{"compound": "α-cristobalite SiO2(101) with 4.9 single silanols per nm²", "system": "C atom (in C9H17N2O3Ti; bonded to 3 H and N; one of 4 alike) of the adsorbed product of the step O-Ti(C5H5)(NMe2)2* + O3 → O-Ti(NMe2)2(C5H5O3)* (earlier: TiCp(NMe2)3 binds at O-H and loses NMe2 as HNMe2), coverage 0.61 per nm²", "method": "r2SCAN ΔSCF on r2SCAN+rVV10 geometries", "remark": "not checked against measurements; the product may have lower forms", "core-level C 1s binding-energy shift (relative to C bonded to 3 H and N in gaseous TiCp(NMe2)3) [eV]": 0.58, "initial-state part of the C 1s shift (relative to C bonded to 3 H and N in gaseous TiCp(NMe2)3) [eV]": 1.07, "final-state (screening) part of the C 1s shift (relative to C bonded to 3 H and N in gaseous TiCp(NMe2)3) [eV]": -0.49}
{"compound": "nitrided SiO2 on the polar faces of 4H-SiC", "system": "C atom (bonded to 1 O at 1.43 Å and 3 Si at 1.90 to 1.95 Å; 3.0 Å from the defect's centre; 0.8 Å into the 4H-SiC from the interface at the C face (000-1) of 4H-SiC) at interstitial H (charge +1; at the interface at the C face (000-1) of 4H-SiC) in a stack", "method": "PBEsol ΔSCF on HSE06 geometries", "remark": "atoms' shifts narrowly missed their lab check; one small model of the interface", "C 1s core-level shift relative to the mean binding energy inside defect-free 4H-SiC [eV]": 2.70, "initial-state (IS) core-level shift ΔEIS of C 1s, with the mean binding energy inside defect-free 4H-SiC taken as zero [eV]": 2.48, "final-state term of ΔBE(C 1s) vs. avg. BE inside defect-free 4H-SiC [eV]": 0.22}